When a Ga(In) center in Ti6In2N (P4/mmm) (1 of 8 replaced) is calculated with HSE, the density of states within about 0.4 eV of the Fermi level is 0.732 states/eV per atom.